Simulation summary

PBEsol ΔSCF on HSE06 geometries predicts that a Si atom (bonded to 1 H at 1.50 Å, 2 O at 1.64 Å and 1 Si at 2.28 Å; bonded to the added H; 0.4 Å into the amorphous SiO2 from the interface) at interstitial H (charge 0; spin moment 1 μB; 0.1 Å into the Si from the interface) in a stack of Si(001)–SiO2 interface model 2 (remark: atoms' shifts narrowly missed their lab check; one small model of the interface; the frozen core made Si's shifts 12% too large in test molecules) has an initial-state term of ΔE_B(Si 2p) relative to the same atom in the defect-free model of -0.33 eV and a ΔE_B^final(Si 2p), screening term only, vs. the same atom without the defect of 0.21 eV. PBEsol ΔSCF on HSE06 geometries predicts that a Si atom (bonded to 3 O at 1.65 to 1.68 Å; 1.6 Å from the defect's centre; 3.3 Å into the amorphous SiO2 from the interface) at an O vacancy (charge -1; spin moment 1 μB; 3.1 Å into the amorphous SiO2 from the interface) in a stack of amorphous HfO2 on amorphous SiO2 (remark: atoms' shifts narrowly missed their lab check; one small model of the interface; the frozen core made Si's shifts 12% too large in test molecules) has an initial-state term of ΔE_B(Si 2p) relative to the same atom in the defect-free model of -1.49 eV and a ΔE_B^final(Si 2p), screening term only, vs. the same atom without the defect of -0.85 eV. r2SCAN ΔSCF predicts that a pair made of a substitutional Ge atom and a Si vacancy (Ge(Si)–Vac(Si)) in diamond cubic silicon (charge 0, atom: Si with 3 Si at 2.35 to 2.42 Å and 1 Ge at 2.52 Å, 2.5 Å from the defect) (remark: such values missed their lab check; the ground state's spin is unsure; one k-point can split like atoms by about 0.3 eV; the frozen core may make Si's shifts 10 to 20% too large) has a Si 2p BE shift due to initial-state effects, relative to the perfect lattice of 0.23 eV. r2SCAN ΔSCF predicts that a pair made of a vacant Si site and the H interstitial (Vac(Si)–H(i)) in zinc-blende SiGe (an ordered alloy, charge +1, atom: Si with 4 Ge at 2.40 to 2.44 Å, 3.8 Å from the defect) (remark: such values missed their lab check; one k-point can split like atoms by about 0.3 eV; the frozen core may make Si's shifts 10 to 20% too large) has a Si 2p BE shift due to initial-state effects, relative to the perfect lattice of 0.26 eV.